We ran TASK on r2SCAN geometries on Mo-doped ZnO (P63mc, 1.39% of Zn sites substituted, 5.9×10²⁰ cm⁻³) (regular array of uncharged dopant atoms, r2SCAN-optimized cell of the undoped host, site point group 3m, spin-orbit effects omitted) (remark: not checked against measurements) and found that its percentage contribution of molybdenum to the conduction band minimum (CBM) is 0.8 % and its conduction band edge spin splitting (minority minus majority) is 0.032 eV.